Calculated properties

compound & system & theory & result \\
\hline
the 180° domain wall on (010) in polar orthorhombic (Pca21) HfO2 & with the tetragonal pattern kept and the polar layers shifted by half a cell, strained across the polar axis by 0% along a and -1.5% along b & r2SCAN+rVV10 & mean Hf bond length inside a domain 2.137 Å; mean bond length d_av of Hf in the domain-wall layer 2.172 Å; ⟨d(Hf)⟩, saddle point of wall motion 2.122 Å \\
the 180° domain wall on (100) in polar orthorhombic (Pca21) Hf0.5Zr0.5O2 & with the tetragonal pattern reversed and the polar layers in register, cations ordered in planes that alternate along c, at -3% biaxial strain across the polar axis & r2SCAN+rVV10 & mean Hf bond length inside a domain 2.118 Å; mean Zr bond length inside a domain 2.134 Å; mean bond length d_av of Hf in the domain-wall layer 2.127 Å; mean bond length d_av of Zr in the domain-wall layer 2.144 Å; ⟨d(Hf)⟩, saddle point of wall motion 2.107 Å; ⟨d(Zr)⟩, saddle point of wall motion 2.146 Å \\